DFT results

crystal; space group; case; method; remark; result
bare β-Si3N4(0001); -; "F atom (bonded to Si of the surface; one of 3 alike) of reacted NF3 (split into N (on N) and 3 × F (on Si)), coverage 0.67 per nm²"; HSE06 ΔSCF on r2SCAN+rVV10 geometries; "not checked against measurements; the surface is metastable, as it has a lower form; other products may be lower"; F 1s binding energy shift relative to F bonded to N in gas-phase NF3 -3.42 eV
wurtzite AlN; P63mc; Y on Al's site next to a vacancy of N, charge -1, spin 1, about Cs symmetry, nucleus: Al with 3 N at 1.90 to 1.95 Å, 2.91 Å from the atom with the most spin, mean of 2 alike; HSE06 hybrid DFT; "the ground state is unsure; the isotropic part lacks core polarization"; "principal ²⁷Al hyperfine coupling of smallest magnitude 140 MHz; intermediate-magnitude principal value of the ²⁷Al hyperfine tensor 145 MHz; largest-magnitude principal value of the ²⁷Al hyperfine tensor 170 MHz"
wurtzite GaN with Be on 25% of the cation sites and Zr on 25% of the cation sites; -; stress-free, one quasi-random Ga24Be12Zr12N48 cell; DFT (PBEsol); the same calculation in HSE06 missed its lab check; computed band gap Eg (counting any defect levels) 2.02 eV
bixbyite In2O3; Ia-3; Re-for-In substitution (Re_In), In site type: 6 × O at mean 2.19 Å, spin polarization 1 μB at q = +3 and 2 μB at q = +2; r2SCAN meta-GGA; this method missed its lab check; "trap level Et − Ev (3+/2+) 0.97 eV; trap depth Ec − Et (3+/2+) 0.70 eV"
dissociation of adsorbed O3 into adsorbed O2 and O on Ni(111); -; -; RPBE//rev-vdW-DF2; "a stray imaginary mode, so a lower structure may lie near; it probably has a faster way to split; no saddle, as the path falls straight to the products; further bonds break past the saddle"; activation energy along the proposed path, from the adsorbed reactant 0.00 eV
4H-SiC; P63mc; Ti-Mg pair (Ti_Si–Mg_Si), 4H polytype, charge -1, spin 1/2, on the quasi-cubic site of Si and the quasi-cubic site of Si, about C1 symmetry, nucleus: C with 3 Si at 1.85 to 1.87 Å and 1 Mg at 2.18 Å, with the most spin; HSE06 hybrid DFT; -; "principal ¹³C hyperfine coupling constant of smallest magnitude -4.23 MHz; ¹³C hyperfine principal value A2 (intermediate in magnitude) -4.27 MHz; ¹³C hyperfine principal value Azz (largest in magnitude) 153 MHz; core contribution to A_iso(¹³C) -60.5 MHz"
clean m-HfO2(001); -; C atom (bonded to 3 H and In, and to Hf of the surface) of intact adsorbed InMe3, adsorption density 0.95 nm⁻²; HSE06 ΔSCF on r2SCAN+rVV10 geometries; "not checked against measurements; the surface is metastable, as it has a lower form"; C 1s binding energy shift with respect to C bound to 3 H and one In in gaseous trimethylindium -0.38 eV
Si-I; -; Pt-Ge pair (Pt_Si–Ge_Si), total magnetic moment 0 μB for q = +2 and 1 μB for q = +1; DD-r2SCAN; "the pair isn't bound at some charges; such values missed their lab check"; "Franck–Condon shift dFC in charge state +2, from the geometry of charge state +1 0.12 eV; Huang–Rhys factor on the q = +2 potential energy surface, starting from the q = +1 structure 7.9; effective vibrational energy ħΩ of the charge +2 state along the +2/+1 configuration coordinate 15 meV; Franck–Condon shift dFC in charge state +1, from the geometry of charge state +2 0.10 eV; Huang–Rhys factor on the q = +1 potential energy surface, starting from the q = +2 structure 6.4; effective vibrational energy ħΩ of the charge +1 state along the +2/+1 configuration coordinate 15 meV"
monoclinic ZrO2; P21/c; N on O's site next to Ta on Zr's site, charge 0, on the O site with 4 Zr at 2.15 to 2.27 Å; r2SCAN meta-GGA; -; "net Bader charge of one oxygen atom located 3.1 Å from the centre of the defect -1.29 e; net Bader charge of one oxygen atom located 3.2 Å from the centre of the defect -1.29 e; mean Bader charge on 2 O atoms at 3.4 Å from the defect centre -1.30 e; net Bader charge of one oxygen atom located 3.5 Å from the centre of the defect -1.36 e; net Bader charge of one oxygen atom located 3.7 Å from the centre of the defect -1.36 e; net Bader charge of one zirconium atom located 4.6 Å from the centre of the defect 2.66 e"
anatase (TiO2); -; Cr_i migration, path: the lowest for long-range travel, charge +3; r2SCAN meta-GGA; "a rival form or path lies close; the supercell may bias an open shell's anisotropy; not checked against measurements"; "∂Em/∂ε_biax in the (001) plane, tensile strain positive 69 meV/%; lowest (signed) strain coefficient of the migration energy among orientations, under uniaxial tension along [100] -39 meV/%; max. dE_m/dε over orientations (uniaxial stress ∥ [100], tensile ε > 0) 95 meV/%"
In-Ga-Zn oxide (amorphous, 1:1:2 metal atomic ratio); -; "O atom (bonded to 4 Zn; 3.61 Å from the defect) at an O vacancy holding one H (charge +1; as H on metal; the missing O was bonded to 1 In, 1 Ga and 2 Zn; nearest metals Ga at 1.8 Å, Zn at 2.2 Å, In at 2.5 Å, Zn at 2.9 Å and Ga at 3.2 Å)"; r2SCAN meta-GGA; "not checked against measurements; a learned potential made the glass; without the cell's charged background, about 0.2 eV higher per unit of positive charge; with the core hole its sign may differ"; "initial-state ΔBE(O 1s) vs. the O mean in the defect-free film 0.35 eV; initial-state contribution to the O 1s binding energy shift, referenced to the same atom with no defect present 0.06 eV"
isolated Ti adatom at the B-type step (triangular microfacet) on Ir(111); -; -; transition-state theory on PBEsol with r2SCAN+rVV10's prefactor; the same calculation in r2SCAN+rVV10 missed its lab check on barriers; "rate constant k(25 °C) per path for hops along the step's lower edge 1.9e+06 s⁻¹; rate constant k(100 °C) per path for hops along the step's lower edge 3.1e+07 s⁻¹; rate constant k(250 °C) per path for hops along the step's lower edge 7.6e+08 s⁻¹; rate constant k(400 °C) per path for hops along the step's lower edge 4.4e+09 s⁻¹"
(0001) facet of hexagonal wurtzite ZnO hydroxylated to 5.6 bridging OH sites per nm²; -; band of the O-H stretch of OH bonded to Zn (one mode per cell) at the reacting site after the step O-H* + HfCl4 → O-HfCl3* + HCl, supercell cross-section 1.1 nm²; rev-vdW-DF2; "such values missed their lab check in r2SCAN+rVV10; the slab has an unscreened polarization field; the product may have lower forms"; harmonic frequency 3681 cm-1
cubic TaC; Fm-3m; Ga-for-Ta substitution (Ga_Ta), rich limits from the elemental reference phases or the onset of spontaneous vacancy formation, neglecting secondary compound phases; optB86b-vdW on r2SCAN geometries; not checked against measurements; "Ga impurity formation energy in the Ta-rich limit, referenced to bulk Ga 3.08 eV; Ga impurity formation energy in the C-rich limit, referenced to bulk Ga 2.49 eV"
hexagonal TaN; P-6m2; freestanding 0.72-nm-thick (0001)-oriented thin film, 5-atomic-layer slab, Ta termination on both surfaces, ordered F overlayer adsorbed on the upper one at a coverage of 6.7 atoms/nm²; r2SCAN meta-GGA; "magnetic here, unlike the bulk, perhaps spuriously; functionals differ widely on its moments; not relaxed again in its lowest spin state; another spin state competes"; N(EF) per atom of the conductor 0.306 states/(eV atom)
Si–O bond-breaking reaction of SiF3-OAl(OH)2(H2O) (a molecular model of aluminum silicate) with HF and H3O⁺ acting together in water; -; 3 extra explicit H2O, [preassociated etchant] = 1 M, associative mechanism; PBE0-D3(BJ)/SMD//B3LYP-D4; "this method missed its lab check; the metal has fewer neighbors than in many solids, so may react far more easily than its film; the metal may hold too few waters; forms with a further bridge, which can be much lower, were left out"; "Gibbs energy of activation at 25 °C taken as the largest increase from the reactants or any preceding minimum 47.3 kJ/mol; log10 of the per-bond transition state theory rate in s⁻¹ at 25 °C with 1 M preformed etchant complex 4.5"
cubic SrTiO3; Pm-3m; Ca on Sr's site; DD-RSH-CAM; -; lowest stable defect charge state 0.00 e
aqueous-phase rupture of the Si–O linkage by H2O, facilitated by H3PO4, in aluminum silicate modeled as the cluster SiF3-OAl(OH)2(H2O); -; 3 additional explicit water molecules, 1 M etchant, associative mechanism; LC-ωPBE-D3(BJ)/SMD//B3LYP-D4; "this method missed its lab check; includes the metal's uptake of water; the metal may hold too few waters; forms with a further bridge, which can be much lower, were left out"; "ΔG of the reactant complex vs. separated reactants (25 °C) -39.1 kJ/mol; relative Gibbs energy of TS1 (Si-O bond forming and H transfer, 25 °C, separated reactants taken as zero) -6.0 kJ/mol; relative Gibbs energy of intermediate 1 (adduct, 25 °C, separated reactants = 0) -34.1 kJ/mol; ΔG_TS2 (Si-O bond forming + H transfer, T = 25 °C, relative to the free reactants) 7.2 kJ/mol; Gibbs free energy of the second intermediate (adduct) relative to the separated reactants at 25 °C -31.9 kJ/mol; ΔG(separated reactants → adduct IM3) at 25 °C -29.5 kJ/mol"
TiO2:Sc (rutile, 2 Sc_Ti + 1 V_O in 8 f.u.); -; most stable configuration found, (101)-oriented film pseudomorphic on RuO2, P1 symmetry, axes of the ideal rutile cell; DFT (PBEsol); "not checked against measurements; the film keeps a shear from its dopants' order"; "unit-cell dimension a 4.622 Å; b 4.469 Å; c-axis lattice constant 3.071 Å"
amorphous In-Zn oxide (In:Zn = 1:5); -; "Zn atom (bonded to 4 O; 3.32 Å from the defect) at an O vacancy (charge 0; the missing O was bonded to 1 In and 3 Zn; nearest metals Zn at 1.6 Å, Zn at 2.1 Å, Zn at 2.3 Å, In at 2.6 Å and Zn at 3.3 Å)"; r2SCAN meta-GGA; "not checked against measurements; a learned potential made the glass; with the core hole its sign may differ"; "initial-state ΔBE(Zn 1s) vs. the Zn mean in the defect-free film 0.16 eV; initial-state contribution to the Zn 1s binding energy shift, referenced to the same atom with no defect present 0.01 eV"
zinc-blende ZnS; F-43m; Ag on Zn's site next to interstitial H, charge 0, C3v symmetry, local vibrational mode: the highest of 4, mainly a stretch of S-H; RPBE at r2SCAN's lattice; -; harmonic frequency calculated in the 64-atom host supercell with one k-point 2298 cm-1
pristine α-Al2O3(1-102); -; "etch step *AlF + HF(g) → *AlF-F + H (on 1 O), where F is shared with Al (HF splitting its H-F bond; once the site has reacted with 1 HF), supercell cross-section 1.22 nm²"; RPBE//r2SCAN+rVV10; not checked against measurements; reaction energy from separated reactants to product -1.18 eV
(010) YF3 surface; -; reaction YI2* + F* + HI(g) → YI3* + HF(g) at a top Y atom (originally bonded to 8 F), 1.66 nm^2 surface supercell; rev-vdW-DF2//r2SCAN+rVV10; not checked against measurements; reaction energy of the ligand's uptake 0.33 eV
amorphous In-Zn oxide (In:Zn = 1:3); -; "O atom (bonded to 2 In and 3 Zn; to 2 In and 2 Zn without the defect; 3.81 Å from the defect) at an O vacancy with one H 2.1 Å away (charge -1; as H on metal; the missing O was bonded to 2 In and 2 Zn; the metals nearest to the vacant site are Zn at 1.7 Å, In at 2.0 Å, Zn at 2.3 Å, In at 2.6 Å and Zn at 2.6 Å)"; r2SCAN meta-GGA; "such values missed their lab check; a learned potential made the glass; it may ionize in a larger cell; metals trap two of the electrons, and in HSE06 such forms are almost never as stable as charge +1"; "¹⁷O C_Q -1.76 MHz; EFG tensor asymmetry 0.80"
amorphous Ga-Zn-O with Ga:Zn = 1:1; -; "Ga atom (bonded to 5 O; 3.26 Å from the defect) at an O vacancy holding one H (charge -1; as H on metal; the missing O was bonded to 1 Ga and 3 Zn; nearest metals Zn at 1.7 Å, Zn at 1.9 Å, Ga at 2.2 Å, Zn at 2.6 Å and Ga at 3.2 Å)"; LAK on r2SCAN geometries; "such values missed their lab check; a learned potential made the glass; metals trap two of the electrons"; gallium-71 quadrupolar coupling C_Q -14.3 MHz
hexagonal Ru; P63/mmc; pair of hydrogen and nitrogen interstitials, 96-site cell, pair separation 2.42 Å, 3 common host neighbours, H with 6 and N with 6 Ru neighbours; PBEsol on rescaled r2SCAN geometries; not checked against measurements; Eb (positive if bound) -0.126 eV
Re diffusing along the Σ11 (113)[1-10] STGB of fcc Rh; -; -; RPBE; the same calculation in r2SCAN missed its lab check; "activation energy for diffusion along [1-10] (including any defect formation energy) 2.64 eV; activation energy for diffusion along [33-2] (including any defect formation energy) 3.65 eV"
wurtzite-type GaN with magnesium substituted on 4.17% and germanium on 4.17% of the cation sites; -; fully relaxed, one Ga44Mg2Ge2N48 SQS, uniform switching through the layered hexagonal (P6_3/mmc) structure; HSE06 on r2SCAN+rVV10 geometries; not checked against measurements; switching barrier Eb 470.7 meV per formula unit
a single Sn adatom on Ti(0001); -; -; DFT (PBEsol); "the same calculation in r2SCAN+rVV10 missed its lab check on barriers; the program warned about an electronic state"; adatom migration barrier for hopping in the most favorable direction 0.018 eV
Si–N bond-breaking reaction between OH⁻ and a cluster mimicking silicon nitride (SiF3-NHSiF3) under aqueous conditions; -; 3 additional explicit water molecules, 1 M etchant, associative mechanism; LC-ωPBE-D3(BJ)/SMD//B3LYP-D4; "this method missed its lab check; ωB97M-V's Si-N barriers are far below those from measured etch rates"; "Gibbs energy of activation at 25 °C taken as the largest increase from the reactants or any preceding minimum 80.3 kJ/mol; log10 of the per-bond transition state theory rate in s⁻¹ at 25 °C in 1 M etchant -1.3"
ZrO2 (polar orthorhombic Pca2₁) doped with Mg on 6.25% of the cation sublattice and charge-balanced by vacancies on 3.12% of O sites; -; Zr30Mg2O62 SQS supercell, one configuration, matched to the polar phase's (111) plane at 0% biaxial strain, own lowest-energy orientation; DFT (PBEsol); not checked against measurements; "shortest axis of the pseudocubic unit cell 5.043 Å; bpc (apc ≤ bpc ≤ cpc) 5.084 Å; long-axis lattice parameter of the pseudocubic cell 5.222 Å"
TiO2:In (rutile, 2 In_Ti + 1 V_O in 24 f.u.); -; most stable ordering identified (P1), optimized at zero stress, undistorted rutile axes labeled so that a ≤ b; PBEsol on r2SCAN+rVV10 geometries; "not checked against measurements; the rutile cell can't hold a distortion that may lower it"; "average oxygen Born charge along a -2.89 e; mean O BEC along b -2.87 e; mean O Born charge Z* parallel to the c axis -3.49 e"